5-atom In cluster on bare C54-TiSi$_2$(001), lowest-energy 3D or upright configuration by r2SCAN+rVV10 (remark: the thin slab distorts; the surface is metastable, as it has a lower form) -> shortest In-In bond length in the cluster 2.90 Å, shortest distance to a surface Si atom 2.68 Å, sum of the Bader charges of the cluster atoms -0.09 e, total Hirshfeld spin moment of the cluster 0.0 Bohr magnetons, adhesion energy of the cluster to the support, without cluster relaxation energy (positive = attractive) 7.18 eV